* ordered Ba0.5Sr0.5Zr0.5Ti0.5O3 [Pmmm]: PBE (remark: doubtful: it includes the strain energy of another functional's geometry) energy relative to the composition-weighted average of Ba2ZrTiO6 and Sr2ZrTiO6 in their P4/mmm forms 2.499 meV/atom